GaZn2Mn (I4/mmm, tetragonal); r2SCAN; quadrupole coupling size (Zn): 2.21 MHz; highest NQR line (Zn): 0.663 MHz; field gradient Vzz (Ga): 8.28 ×10²¹ V/m²; field gradient's asymmetry (Ga): 0.00; quadrupole coupling size (Ga): 34.2 MHz; highest NQR line (Ga): 17.1 MHz